Simulation summary

crystal, symmetry, functional, remark, energy relative to the composition-weighted average of Sr2PtCuAl4 and Ca2PtCuAl4 in their Amm2 forms [meV per atom]
Al8Cu2Pt2CaSr3, Cm, BEEF-vdW, doubtful: it includes the strain energy of another functional's geometry, 6.064